Task: estimate the r2SCAN meta-GGA result for a (111)-oriented diruthenium phosphide surface (#225) (6.3 Å thick layer).
Answer: vacuum work function 4.6 eV

Q: What does HSE06 hybrid DFT give for a (100)-oriented ordered Hf0.5Zr0.5Se2 surface (#119) (7.9 Å thick layer)?
A: The electron affinity (EA) is 4.8 eV.

Task: estimate the Stillinger-Weber (force field) result for a 2D sheet of W3Te4S2.
Answer: highest Gamma-point phonon wavenumber of the calculated cell 455.1 cm⁻¹

Task: estimate the r2SCAN+D3(BJ) result for ScSbSe2Te (#160).
Answer: cell volume per atom 27 Å³ per atom

Task: estimate the PET-OMat-S (machine-learned potential) result for Ge4STeSe2 (Pm) (remark: doubtful: it includes the strain energy of another functional's geometry).
Answer: formation energy referenced to the Pm phases of Ge4SSe3 and Ge4STe3 12.37 meV/atom

Task: estimate the GGA-PBEsol result for a (0001)-oriented 2H-silicon surface (film thickness: 9.5 Å, termination: H).
Answer: slab thickness between the outermost non-H nuclei 7.055 angstrom and minimum pair distance r_min (H atoms omitted) 2.337 angstrom

Task: estimate the GGA-PBE result for the neutral Ge vacancy (V_Ge) in phenacite-type germanium nitride (Ge-rich case, periodic cell with 28 atoms).
Answer: ΔEf 8.8 eV

Q: What does r2SCAN meta-GGA give for a (11-20)-oriented HfNbCN surface (#160) (9.5 Å thick layer)?
A: The vacuum work function is 3.2 eV.

Q: What does AM05 give for the (100) surface of Hf6CN5 (C2/m) (13.5 Å film) (remark: doubtful: it includes the strain energy of another functional's geometry)?
A: The surface formation energy is 1.6 J/m2.

Task: estimate the r2SCAN meta-GGA result for a Ge-for-N substitution (Ge_N) (site 6 of 6) in In2GaAl3N6 (#156) (site fraction 1/18).
Answer: substitution energy E_sub 5.1 eV

Task: estimate the rSCAN result for a Ge-for-Al substitution (Ge_Al) in ordered Ga0.75Al0.25N (#156) (site fraction 1/4) (remark: doubtful: it includes the strain energy of another functional's geometry).
Answer: substitution energy E_sub 4.8 eV

Task: estimate the GGA-PBEsol result for W substituting for Zr in HfZrCN (R3m) (1 in 7).
Answer: substitution energy E_sub 2.8 eV